[HSE06 ΔSCF] Al₂O₃ on In₀.₅Ga₀.₅As(001) with cation termination, As atom (bonded to 1 Si at 2.41 Å, 1 Ga at 2.61 Å and 2 In at 2.67 to 2.73 Å; bonded to the added Si; 1.9 Å into the In0.5Ga0.5As from the interface) at a Ga dangling bond (backed by two As and one O) with Si in place of the Ga (charge +2; 0.9 Å into the In0.5Ga0.5As from the interface) in a stack (remark: atoms' shifts narrowly missed their lab check; one small model of the interface; the alloy is an ordered stand-in; includes a wider rearrangement of the stack; the defect has rebonded away from its first site): core-level As 3d binding-energy shift (relative to the same atom without the defect) = 1.04 eV
[PBEsol on r²SCAN+rVV10 geometries] a free-standing (111) film of 5 cation layers cut from cubic (Fm-3m) ZrO2, at +3% biaxial strain, bare, held to its symmetry (remark: not checked against measurements): energy of the equally strained crystal that it was cut from relative to the bulk monoclinic (P21/c) phase without strain = 204.1 meV per cation
[transition-state theory on r²SCAN+rVV10] single Ti adatom at an A step (with a square microfacet) of Al(111) (remark: this method missed its lab check on barriers; the adatom is metastable, as it's lower once it enters or rearranges the surface; only a scale, as the barrier is under 3 kT): rate per path of hopping on the terrace (400 °C) = 2.9e+11 s⁻¹
[r²SCAN+rVV10] layered hexagonal phase of AlN containing zinc at 8.33% and zirconium at 8.33% of the cation sites, constrained to stay flat, lattice-matched in plane to wurtzite (0001), biaxially strained by -1%, one SQS supercell (Al₄₀Zn₄Zr₄N₄₈) (remark: not checked against measurements): lattice constant a = 3.133 Å, lattice constant c = 4.611 Å